Pt6AgAu (P4/mmm), 3 + 3 superlattice | r2SCAN | density 19.45 g/cm³ | mean distance to the nearest neighbour 2.808 Å | lattice constant a 3.981 Å | lattice constant c 23.85 Å | mean distance from Ag to its 12 nearest neighbours 2.809 Å | mean distance from Au to its 12 nearest neighbours 2.818 Å
orthorhombic La2VWN4 (Pmma), superlattice period 2 + 2 | PET-OMat-S (machine-learned potential) | shear modulus (Hill average) 118.7 GPa | Young's modulus (Hill average) 288.1 GPa | Poisson's ratio (Hill average) 0.214 | longitudinal speed of sound in a polycrystal 6.242 km/s | transverse speed of sound in a polycrystal 3.767 km/s | elastic Debye temperature 513.1 K
hexagonal Pu2Ir3Rh3B4 (P6/mmm), superlattice period 1 + 1 | HSE06 (remark: doubtful: differences from other cells or methods may come from unequal k-meshes, smearings or other settings) | net moment 0.92 μB/atom
orthorhombic MoSi (Pnma) | HSE06 | energy of formation -0.25 eV/atom
monoclinic U2SOTe2 (P21/m), superlattice period 2 + 2 | SevenNet-l3i5 (machine-learned potential) | shear modulus (Hill average) 24.82 GPa | Young's modulus (Hill average) 65.15 GPa | Poisson's ratio (Hill average) 0.313 | longitudinal speed of sound in a polycrystal 3.167 km/s | transverse speed of sound in a polycrystal 1.654 km/s | elastic Debye temperature 191.6 K
orthorhombic VWB2 (Imm2) | r2SCAN | volume 10.5 Å³/atom
Zr4CoIr (I422) | PBEsol | volume 18.7 Å³/atom
HfPdRuCu (P4/mmm), 1 + 1 superlattice | PBEsol | density of states within about 0.4 eV of the Fermi level 0.582 states/eV per atom
monoclinic SrY2Se2S2 (P2/m), superlattice period 1 + 1 | r2SCAN | volume 29.0 Å³/atom
NbW5 (C2/m) | r2SCAN+SOC | density of states within about 0.4 eV of the Fermi level 0.363 states/eV per atom
tetragonal ZrCuGeP (P4/nmm) | PBEsol | volume 15.3 Å³/atom
trigonal NiSnSb2 (P3m1) | PBEsol | energy of formation 0.12 eV/atom
orthorhombic ordered MoAs0.5P0.5 (Pmm2), superlattice period 1 + 1 | SCAN | volume 15.1 Å³/atom
tetragonal Cs2LaReN4 (I-4) | HSE06 | volume 23.4 Å³/atom
rhombohedral Ta2NbW3 (R-3m) | PET-OMAD-S (machine-learned potential) | bulk modulus 236 GPa
orthorhombic VW3 (Immm) | AM05 | calculated band gap 0.00 eV